DFT results

r²SCAN run on SiTiZr (No. 139) (remark: doubtful) finished: polarization-averaged intraband plasma energy = 3.971 eV, free-carrier plasma energy in the c direction = 3.866 eV